Crystal & Case & Theory & Remark & Result \\
\hline
geminal-silanol-terminated α-quartz SiO$_2$(0001) (9.7 OH nm⁻²) & etch step (*O)2SiF(OH) + HF(g) + H2O(g) → (*O)2SiF2 + H2O(g) + H2O(g) (HF replacing OH, with H2O as the proton's relay), 1.44 nm² surface cell & HSE06-D3(BJ)//r2SCAN+rVV10 & not checked against measurements & E$_{coads}$ (both molecules before reaction, negative when bound) -1.04 eV; ΣE(isolated products) − ΣE(isolated reactants) 0.12 eV; reaction energy from separated reactants to adsorbed products -0.94 eV; ΔE$_{des}$ for removal of both gas-phase products 1.06 eV \\
β-Si3N4(0001) with 6.0 NH2 and 6.0 NH per nm² & etch step (*N)2(*NH)GeF + HF(g) + H2O(g) → (*N)2GeF2···*NH2 + H2O(g) (HF adding across the Ge-N back bond (to *NH), with H2O as the proton's relay; Ge in place of the reacting Si atom), 1.50 nm² cell & HSE06-D3(BJ)//r2SCAN+rVV10 with a CCSD(T) cluster correction & not checked against measurements; a proton is already shared or passed in the adsorbed state & E$_{coads}$ (both molecules before reaction, negative when bound) -1.04 eV \\